crystal & space group & system & theory & remark & result \\
\hline
hexagonal La2O3 & P-3m1 & Ir on La's site, with the pure elements as reservoirs & hybrid DFT (HSE06) & a hybrid suits this metal reservoir poorly; not checked against measurements & formation energy in the -1 charge state with the Fermi level at the valence band maximum 11.10 eV; formation energy in the -2 charge state with the Fermi level at the valence band maximum 14.25 eV; formation energy in the -4 charge state with the Fermi level at the valence band maximum 22.42 eV \\
reaction [Sc(C$_2$H$_6$O$_7$P$_2$)(H$_2$O)$_5$]⁺ ⇌ [Sc(C$_2$H$_5$O$_7$P$_2$)(H$_2$O)$_4$] + H$_2$O + H⁺ in aqueous solution & - & ligand, in any protonation state: 1-hydroxyethane-1,1-diphosphonate & PBE0-D3(BJ)/SMD//B3LYP-D4 with 12 explicit outer waters & the same calculation in ωB97M-V/SMD missed its lab check; the method's mean absolute error on like measurements is 2.2 log units & pK_a at 25 °C 0.9 \\
CoCp(CO)2 adsorbed on Co/Si-terminated CoSi(100) precovered with 15.4 H per nm² & - & cell cross-section 1.56 nm^2 & r²SCAN+rVV10//rev-vdW-DF2 & the same calculation in rev-vdW-DF2 missed its lab check on clean surfaces; the slab's lower magnetic state isn't used & E$_{ads}$ (negative if bound) -1.68 eV; adsorption energy penalty vs. the clean surface (positive = weaker binding) 0.82 eV \\
the aqueous cleavage of the Ge-Ge bond of Ge(GeH3)3-GeH3 (a cluster model of germanium) by water (helped by H3PO4) & - & 3 further explicit waters, etchant at 1 mol/L, direct path with no adduct & ωB97M-V/SMD//B3LYP-D4 & this method missed its lab check; ωB97M-V's barriers for Ge and SiGe are far above those from measured etch rates & ΔE‡_elec(gas) contribution to ΔG‡ (25 °C) 163.0 kJ/mol; continuum solvation correction ΔΔG_solv to the free-energy barrier at 25 °C -37.5 kJ/mol; ΔZPE term of the free-energy barrier ΔG‡ at 25 °C -4.3 kJ/mol; thermal enthalpy term ΔH‡_therm of the Gibbs energy of activation at 25 °C 2.0 kJ/mol; entropic barrier −TΔS‡ at 25 °C 53.5 kJ/mol \\
bare tetragonal SrTiO3(001), TiO2-ended & - & ordered monolayer of the thiol C18H38S (R-SH → RS* + H*, R = octadecyl, H* on a surface anion), 3.3 molecules per nm², 1 per cell & BEEF-vdW on rev-vdW-DF2 geometries & this kind of calculation missed its lab check; such changes were mostly too negative & Φ$_{coated}$ − Φ$_{uncoated}$ (step in E$_{vac}$ at zero band bending) 0.23 eV \\
reaction Rh(EtCp)(cod)* → Rh(cyclo[CH2CH2CHCHCH2CHCHCH])(EtCp)* + H* on Rh(111) precovered with 5.7 CO per nm² & - & 1.57 nm² cell, cod: 1,5-cyclooctadiene & harmonic transition-state theory on RPBE//rev-vdW-DF2 & the barrier may be too high, as the path starts above the reactants' lowest state; may be too fast, as any rise to the separated fragments isn't counted & log10 of the forward rate coefficient in s⁻¹ at 200 °C 1.8; log10 of the forward rate coefficient in s⁻¹ at 300 °C 3.9; log10 of the forward rate coefficient in s⁻¹ at 400 °C 5.3 \\
a-HfO$_2$ on a-InGaZn$_4$O$_7$ & - & Hf atom (bonded to 5 O at 2.02 to 2.31 Å and 1 Ga at 3.13 Å; 2.0 Å from the defect's centre; 0.3 Å into the amorphous HfO2 from the interface) at an O vacancy (charge 0; 0.6 Å into the amorphous InGaZn4O7 from the interface) in a stack & PBEsol ΔSCF on HSE06 geometries & atoms' shifts narrowly missed their lab check; one small model of the interface; the frozen core made Hf's shifts 21% too large in test molecules & Hf 4f XPS peak shift toward higher binding energy from the average position inside the amorphous HfO$_2$ before the defect is introduced 0.01 eV; hafnium 4f chemical shift excluding final-state screening, referred to the average photoemission line inside the amorphous HfO$_2$ film without the defect 0.29 eV; total minus initial-state Hf 4f BE shift, both measured from the mean line inside the amorphous HfO$_2$ with the defect absent -0.28 eV \\
surface reaction SiHN(CH$_3$)$_2$_ads → SiN(CH$_3$)$_2$_ads + H_ads on NiSi(010) terminated by both Ni and Si atoms (axis convention b < a < c) & - & - & optB88-vdW//rev-vdW-DF2 & the same calculation in rev-vdW-DF2 missed its lab check & E$_{TS}$ − E$_{IS}$, with the adsorbed reactant as initial state 0.79 eV \\
Si(111), with one OH on each top Si atom & - & ordered monolayer of the silanetriol C4H12O3Si (O-H* + R-Si(OH)3 → O-Si(OH)2R* + H2O, R = butyl), surface density 3.91 molecules per nm², 2 in each cell & r²SCAN+rVV10 on rev-vdW-DF2 geometries & this kind of calculation missed its lab check; such changes were mostly too negative; the silanes aren't cross-linked & Φ$_{coated}$ − Φ$_{uncoated}$ (step in E$_{vac}$ at zero band bending) 0.40 eV \\
bare amorphous HfO2 & - & surface Hf atom (bonded to 5 O, and to O of the adsorbate; 1.9 Å below the adsorbate-free surface's top heavy atom) beside reacted MeOH (split into CH3O (on Hf) and H (on O)), coverage 0.84 per nm² & r²SCAN ΔSCF on r²SCAN+rVV10 geometries & its lab check passed, but had no case like this; one small patch, and a learned potential made the glass; its calibration, in a metal, may not carry over; other products may be lower; less sure for a transition metal in a compound & E$_B$(Hf 4f7/2) (adsorbate-free surface E$_{vac}$ = 0, calibrated to one experimental line) 21.36 eV \\
tungsten disulfide (WS$_2$) & - & S recoil, 2H phase, PKA bonded to 3 W atoms, 150-atom cell at 0 K, r2SCAN+rVV10 lattice constants, PKA launched ~3° off [000$\bar{1}$] and 128° from the vector to a bonded neighbour, aimed 0.2 Å wide of the W atom 4.7 Å in front & r²SCAN molecular dynamics & - & highest kinetic energy reached by any atom except the primary knock-on atom after a recoil of 6.91 eV 1.0 eV; highest kinetic energy reached by any atom except the primary knock-on atom after a recoil of 8.29 eV 1.3 eV; highest kinetic energy reached by any atom except the primary knock-on atom after a recoil of 9.09 eV 0.6 eV; highest kinetic energy reached by any atom except the primary knock-on atom after a recoil of 9.95 eV 0.8 eV \\
amorphous multicomponent oxide with In, Ga and Zn cations in a mole ratio of 2:3:1 & - & O atom (bonded to 2 Ga and 2 Zn; to 1 In, 2 Ga and 1 Zn without the defect; 3.40 Å from the defect) at an O vacancy (charge 0; the missing O was bonded to 2 In, 1 Ga and 1 Zn; nearest metals In at 1.9 Å, Ga at 2.2 Å, Zn at 2.4 Å, In at 2.8 Å and Ga at 3.5 Å) & LAK on r²SCAN geometries & such values missed their lab check; a learned potential made the glass & ¹⁷O quadrupolar coupling constant C_Q 3.71 MHz \\
otherwise clean (110)-oriented GaAs surface & - & reaction In(CH3)2* → InCH3* + CH3(g) (desorption of a radical) at a surface As atom, periodic surface cell, 1.35 nm² & HSE06-D3(BJ)//r²SCAN+rVV10 & not checked against measurements & desorption energy (E$_{des}$) 2.34 eV \\
hydroxyl-terminated alpha-Al$_2$O$_3$(0001) with 5.1 terminal and 5.1 bridging OH groups per square nanometer & - & Br atom (bonded to Al of the surface; accepting an H bond from O) of reacted HBr (split into Br (on Al) and H (on O)), surface coverage 0.73 nm⁻² & HSE06 ΔSCF on r²SCAN+rVV10 geometries & its lab check passed, but had no case like this; other products may be lower & E$_B$(Br 3d5/2) (adsorbate-free surface E$_{vac}$ = 0, calibrated to one experimental line) 74.67 eV \\
the reaction Si3H8* → SiH3SiH2SiH2* + H* on Si-terminated TaSi2(10-12) precovered with 7.9 CH3O per nm² & - & 1.53 nm² cell & rev-vdW-DF2 & this method missed its lab check on clean surfaces' barriers; the layer has a lower arrangement that the search missed; the surface itself rearranges; counts from the reactant's rearranged layer; the top may be too high, as its layer is in a higher form than the reactant's; the search may have missed a lower arrangement of the layer; may include a further rebuilding of the surface; getting through the layer probably has a higher barrier & transition-state energy relative to the gas-phase reactant 0.78 eV \\
InGaZnO$_4$ (amorphous, OH coverage 6.9 nm⁻²) & - & reaction OH* + H2S → SH* + H2O (surface group's replacement), slab area 1.16 nm² per cell & r²SCAN+rVV10 & one patch of a glass that a learned potential made; other bonds change too & Ga–S interatomic distance for the new bond in the product structure 2.24 Å; H–O interatomic distance for the new bond in the product structure 0.96 Å \\
an adlayer of hfac on Al/Cu-terminated θ-CuAl2(101) & - & 1.88 nm² cell, hfac: hexafluoroacetylacetonate & optB88-vdW//rev-vdW-DF2 & not checked against measurements; the surface itself rearranges & ΔE$_f$ per adsorbate at θ = 0.5 nm⁻² (ref. H$_2$O(g), CH$_4$(g), HF(g), H$_2$(g)) 7.05 eV; ΔE$_f$ per adsorbate at θ = 2.1 nm⁻² (ref. H$_2$O(g), CH$_4$(g), HF(g), H$_2$(g)) 7.19 eV; ΔE$_f$ per adsorbate at θ = 2.7 nm⁻² (ref. H$_2$O(g), CH$_4$(g), HF(g), H$_2$(g)) 7.29 eV \\
amorphous GaZnO_x (Ga/Zn = 1/1) & - & Zn atom (bonded to 4 O; 3.65 Å from the defect) at interstitial H (charge -1; as H on metal; nearest metals Zn at 1.6 Å, Zn at 1.8 Å, Ga at 2.9 Å, Zn at 3.2 Å and Zn at 3.3 Å) & LAK on r²SCAN geometries & such values missed their lab check; a learned potential made the glass; usually not the lowest form at this charge & nuclear quadrupole coupling constant C_Q of ⁶⁷Zn 20.5 MHz \\
reaction Ru(Me-amd)2(CO)2* → Ru(Me-amd)(CO)2* + Me-amd* on Al-terminated RuAl(100) precovered with 1.9 Me-amd per nm² & - & 1.61 nm² cell, Me-amd: N,N'-dimethylacetamidinate & harmonic transition-state theory on rev-vdW-DF2 & this method missed its lab check on clean surfaces' barriers; DFT didn't follow the whole path; may be too fast, as any rise to the separated fragments isn't counted & log10 of the forward rate coefficient in s⁻¹ at 200 °C 5.9; log10 of the forward rate coefficient in s⁻¹ at 300 °C 7.1; log10 of the forward rate coefficient in s⁻¹ at 400 °C 7.9 \\
α-cristobalite SiO$_2$(101) at a hydroxyl coverage of 4.9 nm⁻² (one OH per silanol Si) & - & reaction O-ZrI3* + NH3 → O-ZrI2(NH2)* + HI (co-reactant's ligand exchange; following O-H* + ZrI4 → O-ZrI3* + HI; the grafted Zr is bonded to one O and one OH of the surface), slab area 1.63 nm² per cell & r²SCAN+rVV10 & - & position of the slab's highest filled level on the vacuum scale following the reaction and release of any volatile product -6.91 eV; vacuum-aligned lowest empty level of the slab after reaction and purge of any gaseous product -3.39 eV; outward dipole of the supercell after the reaction and removal of any gaseous by-product, minus that of the pre-reaction surface 0.27 e Å \\
Ru segregated at the Σ9 (114)[1$\bar{1}$0] symmetric tilt grain boundary in fcc Cu & - & areal solute density 1/1.08 nm⁻² & DFT (r2SCAN) & not checked against measurements & solute energy at the most stable free-surface site on either side of the fracture, relative to substitutional solution in bulk Cu (negative = segregates) 0.16 eV \\
bare Ru(0001) & - & band of the antisymmetric N-C stretch of CH3 bonded to N (mixed with the rock of CH3 bonded to N; the lower in wavenumber of 2 such; one mode per cell) at the reacting site after the step Hf(NMe2)4 → Hf(NMe2)3* + NMe2*, 1.0 nm² cell & rev-vdW-DF2 & not checked against measurements; the product may have lower forms & out-of-plane IR intensity per cell 0.1 km/mol \\
amorphous multicomponent oxide with In, Ga and Zn cations in a mole ratio of 1:1:2 & - & O atom (bonded to 3 In and 1 Zn; 3.99 Å from the defect) at an O vacancy holding two H (charge +2; as one H on metal and a hydroxyl; the missing O was bonded to 1 In, 1 Ga and 2 Zn; nearest metals Zn at 2.0 Å, Zn at 2.0 Å, In at 2.2 Å, Ga at 2.4 Å and Zn at 3.4 Å) & HSE06 on r²SCAN geometries & such values missed their lab check; a learned potential made the glass & ¹⁷O quadrupolar coupling constant C_Q -2.73 MHz \\
W diffusion along the coincidence interface of Ru(0001) with Ta-terminated WC-type TaN(0001) & - & matched at 16:13 surface cells, rotated by 13.9°, TaN strained by 2.2% and 2.2% & DFT-PBEsol & the same calculation in r2SCAN missed its lab check; an idealized interface; metastable, as the host can rebuild around the defect & energy of the segregated solute minus that at its most stable site in bulk Ru -0.13 eV \\